{"compound": "amorphous SiO₂ film surface with an areal OH density of 4.1/nm²", "system": "reaction CH3O3S* + H2O → MeSO3H + OH* at a full inhibitor layer of methanesulfonic acid (bound by MeSO3H + OH* → CH3SO3* + H2O; 3.4 per nm²), surface cell area 1.45 nm²", "method": "ωB97M-V//r²SCAN+rVV10", "remark": "r2SCAN+rVV10 missed its lab check on layers' densities and losses; one patch of a glass that a learned potential made; the slab has a lower form", "activation barrier from the adsorbed state [eV]": 0.95, "transition-state level, with the zero of energy at the separated reactants [eV]": 0.37, "reaction energy from the separated reactants to the adsorbed products [eV]": -0.32, "net reaction energy with reactants and products at infinite separation [eV]": 0.56, "E(separated products) − E(separated reactants), with the surface annealed [eV]": 0.31, "gaseous product desorption energy [eV]": 0.87}
{"compound": "H-covered Si(110)", "system": "reaction SiHCl3(g) + H* → SiHCl2* + HCl(g) (exchange with a surface group; the two bonds swap partners) at a surface Si atom, 1.25 nm² supercell", "method": "HSE06-D3(BJ)//r²SCAN+rVV10", "remark": "not checked against measurements", "activation energy from the adsorbed state [eV]": 2.43, "ΔE‡ measured from the infinitely separated reactants [eV]": 2.05, "reverse barrier height with respect to the products in their adsorbed state [eV]": 1.74, "overall reaction barrier, maximum energy rise from any state to a subsequent state, including product desorption [eV]": 2.43}